compound	space group	case	theory	remark	result
C-type Y$_{2}$O$_{3}$	-	substitutional Si on the Y site (Si$_{\mathrm{Y}}$), charge +2, spin 1/2, on the Y site with 6 O at a mean 2.28 Å, about C1 symmetry, nucleus: O with 4 Y at 2.21 to 2.37 Å, 2.67 Å from the atom with the most spin	HSE06	-	smallest-magnitude principal value of the ¹⁷O hyperfine tensor -2.35 MHz; intermediate-magnitude principal value of the ¹⁷O hyperfine tensor -2.54 MHz; principal component of A(¹⁷O) with the largest absolute value -46.2 MHz; core spin-polarisation contribution to A$_{iso}$(¹⁷O) 12.4 MHz
hexagonal La2O3	P-3m1	interstitial O next to interstitial O, charge -1, spin 1/2, about C1 symmetry, nucleus: La with 7 O at 2.32 to 2.78 Å, 4.81 Å from the atom with the most spin	DD-PBE0 on HSE06 geometries	this charge is never the stable one	Voronoi atomic spin population ρ 0.007 electrons
amorphous InGaZnO$_{4}$ surface model (OH coverage = 6.9 nm⁻²)	-	band of the umbrella of CH3 bonded to Al (one mode per cell) at the reacting site after the step O-H* + O-AlMe2* → (O)2AlMe* + CH4 (earlier: AlMe3 monomer binds at O-H and loses Me as CH4), 1.2 nm² cell	rev-vdW-DF2	not checked against measurements; one small patch, and a learned potential made the glass; the product may have lower forms	IR intensity per cell from the dynamic dipole normal to the surface 0.6 km/mol
gaseous SiF(NH3)	-	name: amminefluorosilicon	G0W0@ωB97X-D3(BJ)//ωB97X-D3(BJ)	not checked against measurements	IE of occupied level 1, numbered from the top with degenerate levels merged 6.1 eV; IE of occupied level 2, numbered from the top with degenerate levels merged 9.3 eV; IE of occupied level 3, numbered from the top with degenerate levels merged 10.2 eV; IE of occupied level 4, numbered from the top with degenerate levels merged 13.9 eV; IE of occupied level 5, numbered from the top with degenerate levels merged 14.2 eV; IE of occupied level 6, numbered from the top with degenerate levels merged 14.7 eV
one incorporated water molecule, molecular or as an OH pair, in amorphous In-Zn-O with atomic ratio In:Zn = 2:1	-	mean over sites beside voids	HSE06 (relaxed in HSE06)	a learned potential made the glass; not checked against measurements, and a related check on crystals missed	dissociation energy ΔE$_{diss}$ (intact molecule → two hydroxyls) -0.63 eV
RuSi	#221	Ir diffusing by the vacancy mechanism, on Si's site, paired with a vacancy of Si	r²SCAN	-	QTAIM charge of Ir in the ground-state configuration -0.43 e; μ(Ir) in the lowest-energy state 0 μB; relaxation volume in the lowest-energy state -1.2 Å³; closest Ir-Ru contact in the lowest-energy structure 2.57 Å; closest Ir-Si contact in the lowest-energy structure 2.86 Å
amorphous In$_{2}$O$_{3}$	-	In atom (bonded to 5 O and 1 H; to 5 O without the defect; 2.08 Å from the defect) at interstitial H (charge -1; as H on metal; nearest metals In at 2.0 Å, In at 2.1 Å, In at 2.4 Å, In at 2.8 Å and In at 3.3 Å)	HSE06 on r2SCAN geometries	such values missed their lab check, which had only other elements; a learned potential made the glass; usually not the lowest form at this charge	quadrupole coupling constant C_Q of ¹¹⁵In -156 MHz
a regular Al-O bond near the interface of SiO2 on the polar faces of Al0.25Ga0.75N	-	0.1 Å into the amorphous SiO2 from interface 1, the metal face, (0001), of Al0.25Ga0.75N against SiO2, total charge 0, reaction: Al-O + H2 → Al-H + H-O	r2SCAN + harmonic transition-state theory	one path at one site in one model; the reactants have a lower arrangement; only H's modes are counted; no tunnelling; not checked against measurements	deuterium kinetic isotope effect (k$_{H}$/k$_{D}$) on the forward rate constant at 125 °C 1.8; deuterium kinetic isotope effect (k$_{H}$/k$_{D}$) on the forward rate constant at 400 °C 1.8